DFT results

Q: What does HSE06 give for oxygen vacancy near the a-SiO₂/a-InGaZnO₄ interface (model 2) (a-InGaZnO₄ side of interface 1, d = 0.5 Å) (remark: one site in one model; one charge is only metastable; the glass itself may hold the carrier; includes a wider rearrangement of the stack; a lower structure may be missing; this method missed its lab check)?
A: The defect level (+2/+1) above EV of a-InGaZnO₄ is 3.08 eV and the defect level (+2/0) above EV of a-InGaZnO₄ is 2.80 eV.

Q: What does TASK give for Al_Ga near the a-Al₂O₃/a-InGaZnO₄ interface (a-InGaZnO₄ side of interface 1, d = 2.2 Å) (remark: one site in one model; one charge is only metastable; includes a wider rearrangement of the stack; the same calculation in HSE06 missed its lab check)?
A: The defect level (+1/0) above EV of a-InGaZnO₄ is -0.32 eV.

Q: What does TASK give for interstitial O atom in the vicinity of the a-HfO₂/a-InGaZnO₄ interface (0.5 Å into the amorphous HfO2 from interface 1, bonded to 1 O + 1 Zn at charge +2, bonded to 1 Hf + 1 In + 1 Zn at charge -2) (remark: one site in one model; a metastable level in HSE06; the glass itself may hold the carrier; its depth differs with its charge; the same calculation in HSE06 missed its lab check)?
A: The defect level (0/-1) above EV of a-InGaZnO₄ is 1.54 eV.